Zr2N2Se [P63/mmc] by r2SCAN+rVV10 -> cell volume per atom 15.2 A^3/atom
LiFeSi [Pmmn], no spin by DFT-r2SCAN -> ρ_calc 3.99 g/cm^3, cohesion energy 3.65 eV per atom, total DOS at the Fermi energy 0.699 per eV per atom
K₂Nb₂O₅ [P4/mmm] by r2SCAN, for the best-conducting or the mean polarisation -> photon energy for an interband contribution of 1 to the imaginary permittivity (light polarized along the best-conducting direction or polarization-averaged) 3.86 eV, Epl of the lowest plasmon mode (best-conducting or average polarization) 2.67 eV
Ta3Se2 [I4/mmm] by vdW-DF3-opt2 -> theoretical band-gap energy 0.00 eV